DFT results

α-quartz SiO₂(0001) surface with 9.7 geminal silanols/nm², band of the symmetric Hf-Cl stretch of Cl bonded to Hf (one mode per cell) at the reacting site after the step O-H* + HfCl4 → O-HfCl3* + HCl, lateral cell size 1.4 nm² | r2SCAN+rVV10 (remark: such values missed their lab check in r2SCAN+rVV10; the product may have lower forms; less sure, as it couples to atoms that were held) | harmonic wavenumber 359 cm-1 | harmonic wavenumber with D in place of H 360 cm-1
wurtzite GaN in P6₃mc, defect pair of a silicon-on-gallium substitution and a calcium-on-gallium substitution (Si_Ga–Ca_Ga), charge 0, C1 symmetry, local vibrational mode: the 5th highest of 9, mostly of atoms other than the defect's Si, in a phonon gap | r2SCAN (remark: its lab check passed, but had no case like this) | harmonic wavenumber 522 cm-1
amorphous InGaZnO₄ with 6.9 OH/nm², band of the bend of OH bonded to In and Zn (the higher in wavenumber of 2 such; one mode per cell) at the reacting site before the step O-H* + O-SiH2(NHtBu)* → (O)2SiH2* + tBuNH2 (earlier: SiH2(NHtBu)2 binds at O-H and loses NHtBu as tBuNH2), lateral cell size 1.2 nm² | rev-vdW-DF2 (remark: such values missed their lab check in r2SCAN+rVV10; one small patch, and a learned potential made the glass) | harmonic wavenumber 878 cm-1
β-Si₃N₄(0001) surface terminated with 6.0 NH₂ and 6.0 NH per nm², band of the scissor of NH2 bonded to Hf and Si (3 modes per cell) at the reacting site after the step N-H* + HfI4 → N-HfI3* + HI, lateral cell size 1.5 nm² | r2SCAN+rVV10 (remark: such values missed their lab check in r2SCAN+rVV10; the product may have lower forms) | harmonic wavenumber (intensity-weighted mean) 1539 cm-1 | harmonic wavenumber with D in place of H 1131 cm-1
hydroxylated monoclinic HfO2(-111), with 2.3 terminal OH and 2.3 bridging OH per nm², band of the symmetric C-H stretch of CH2 bonded to two C (one mode per cell) at the reacting site after the step O-H* + Ru(EtCp)(dmpd) → O-Ru(EtCp)* + Hdmpd (dmpd = 2,4-dimethylpentadienyl), 1.3 nm² cell | PBEsol (remark: such values missed their lab check in r2SCAN+rVV10; the product may have lower forms) | harmonic wavenumber 2927 cm-1
bare Ir(111), band of the skeletal bend at CH bonded to two C and Ir (mixed with the antisymmetric Ir-C stretch of CH bonded to two C and Ir; the 3rd highest in wavenumber of 4 such; one mode per cell) at the reacting site after the step RuCp2 → Ru(C5H5)* + C5H5*, 1.0 nm² cell | r2SCAN+rVV10 (remark: such values missed their lab check in r2SCAN+rVV10; the product may have lower forms) | harmonic wavenumber 605 cm-1 | harmonic wavenumber with D in place of H 532 cm-1
Mo(110) with 0.5 ML O in threefold hollows, (2×1), band of the bend of OH bonded to three Mo (mixed with the Mo-O stretch of OH bonded to three Mo; the lower in wavenumber of 2 such; one mode per cell) at the reacting site after the step H2O → OH* + H* (H2O dissociates at a bond to H), lateral cell size 1.1 nm² | PBEsol (remark: such values missed their lab check in r2SCAN+rVV10; the product may have lower forms) | harmonic wavenumber 587 cm-1
uncovered (0001) face of ruthenium, band of the skeletal bend at N bonded to two C and two Ru (mixed with the rock of CH3 bonded to N; the higher in wavenumber of 2 such; one mode per cell) at the reacting site before the step SiMe3* → SiMe2* + Me* (earlier: SiMe3(NMe2) dissociates at its bond to NMe2), lateral cell size 1.0 nm² | r2SCAN+rVV10 (remark: such values missed their lab check in r2SCAN+rVV10) | harmonic wavenumber 511 cm-1 | harmonic wavenumber with D in place of H 434 cm-1
alpha-quartz GeO2 in P3121, Al on Ge's site next to P on Ge's site, charge 0, C1 symmetry, local vibrational mode: the highest of 12, mainly a stretch of O-P | r2SCAN (remark: its lab check passed, but had no case like this) | harmonic wavenumber 1181 cm-1 | harmonic wavenumber (¹⁸O in place of ¹⁶O at an O 1.50 Å from the defect's P) 1143 cm-1
w-AlN, defect pair of the nitrogen self-interstitial and a hydrogen interstitial (Nᵢ–Hᵢ), charge +1, C1 symmetry, local vibrational mode: the 4th highest of 4, a bend or wag of H across its bond to N | r2SCAN | harmonic wavenumber 1074 cm-1 | harmonic wavenumber (¹⁵N in place of ¹⁴N at the defect's N) 1072 cm-1